Computed values

r²SCAN run on PbBiAuF8 (No. 82) finished: volume = 20 Å³/atom
r2SCAN+U run on ZnFe7O8 (No. 2) finished: volume = 10 Å³/atom